[HISS] interstitial H atom near the interface of an Al2O3 layer on Ge(001), interface 2, a-Al2O3 on the lower Ge(001) face, 0.0 Å into the Al2O3, charge +1: bonded to 1 O, charge -1: bonded to 1 Ge (remark: one site in one model; shallow levels aren't counted): single stable charge state over the full range of EF in the Ge gap = 1 e
[r2SCAN] a-InGaZnO (In:Ga:Zn = 3:2:1), O atom (neighbours In at 2.09 Å (which has 4 O), In at 2.10 Å (5 O), In at 2.14 Å (6 O); 2.94 Å from the defect) at an O vacancy with one H 3.3 Å away (charge 0; as H on metal; the missing O was bonded to 1 Ga and 3 Zn; the metals nearest to the vacant site are Ga at 1.7 Å, In at 1.9 Å, Zn at 2.2 Å, Ga at 3.3 Å and In at 3.8 Å) (remark: not checked against measurements; a learned potential made the glass; this form is never the stable one in HSE06): isotropic component of the ¹⁷O hyperfine tensor = -66.4 MHz, ¹⁷O hyperfine tensor eigenvalue closest to zero = -54.2 MHz, intermediate-magnitude principal value of the ¹⁷O hyperfine tensor = -54.5 MHz, principal ¹⁷O hyperfine coupling constant of largest magnitude = -90.4 MHz
[RPBE//r2SCAN+rVV10] clean (10-10) facet of GaN, etch step PF3(g) → F (on 1 Ga) + PF2 (on 1 Ga and 1 N), with the surface's Ga-N formed, and Ga-N parted (PF3 breaking its P-F bond), 0.99 nm² surface cell (remark: not checked against measurements; the path starts from an adduct; the saddle covers only a later part of the step): energy barrier from the adsorbed reactants to the transition state = 0.11 eV, transition state energy ETS referenced to the free reactants = 0.31 eV, overall reaction barrier, taken as the greatest climb from any state to one after it = 0.31 eV
[r2SCAN] amorphous In-Ga mixed oxide with a molar In-to-Ga ratio of 1:5, Ga atom (bonded to 4 O; 3.74 Å from the defect) at an O vacancy (charge 0; the missing O was bonded to 3 Ga; nearest metals Ga at 1.4 Å, Ga at 1.7 Å, Ga at 2.1 Å, Ga at 3.1 Å and Ga at 3.6 Å) (remark: such values missed their lab check; a learned potential made the glass): ⁷¹Ga quadrupole coupling constant (C_Q) = 28.9 MHz, electric-field-gradient (EFG) asymmetry η = 0.88
[HSE06 on r2SCAN geometries] silicon carbide (SiC) in No. 216, B_Si at the perfect screw dislocation, Burgers vector 1/2⟨110⟩, line along ⟨110⟩, core structure: glide set, reconstructed with a double period, one defect per 12.3 Å of line (remark: the same calculation in r2SCAN missed its lab check in Si): Eb to the dislocation (Eb > 0 attractive), EF at midgap, q_core = +1, q_bulk = -1 = 1.64 eV, dislocation binding energy of the defect with charge +1, positive if attractive = 3.66 eV, dislocation binding energy of the defect with charge 0, positive if attractive = 1.86 eV, dislocation binding energy of the defect with charge -1, positive if attractive = 0.38 eV
[r2SCAN] a-InGaZnO (In:Ga:Zn = 5:1:3), O atom (bonded to 1 In, 1 Ga and 2 Zn; 4.00 Å from the defect) at interstitial H (charge -1; as a hydroxyl; nearest metals In at 2.5 Å, In at 2.6 Å, In at 2.6 Å, Ga at 2.7 Å and Zn at 3.0 Å) (remark: not checked against measurements; a learned potential made the glass; it may ionize in a larger cell; metals trap two of the electrons, and in HSE06 such forms are almost never as stable as charge +1; without the cell's charged background, about 0.2 eV higher per unit of positive charge; with the core hole its sign may differ): O 1s binding energy shift in the initial-state approximation, relative to the O mean in the pristine film = -0.13 eV, ΔEB(O 1s, initial state) with respect to the same site in the defect-free cell = 0.16 eV
[LAK on r2SCAN geometries] ZnTe (F-43m) with I on 1.56% of the Te sites (2.8×10²⁰ cm⁻³), periodic array of neutral dopants, at the undoped r2SCAN+rVV10 lattice, no spin-orbit coupling (remark: the same calculation in HSE06 missed its lab check): ΔEBM (pristine host, rigid-band model, equal electron density) = 0.435 eV, optical mass m_opt of the unperturbed host bands filled to the same electron concentration = 0.234 m₀, unscreened Drude plasma frequency of the pure host with equivalent rigid-band electron doping = 1.28 eV
[r2SCAN ΔSCF] beta-gallium(III) oxide, nearest-neighbor Ca_Ga–Zr_Ga pair, charge 0, on the Ga site with 6 O at 1.94 to 2.07 Å, atom: Zr with 6 O at 1.96 to 2.19 Å, part of the defect (remark: such values missed their lab check, which had only other elements): ΔEB(Zr 3d) relative to Zr_Ga (q = +1) = -0.62 eV, initial-state contribution to the Zr 3d core-level shift relative to substitutional Zr on the Ga site in charge state +1 = -0.64 eV, final-state component of the Zr 3d CLS (vs. Zr_Ga with q = +1) = 0.02 eV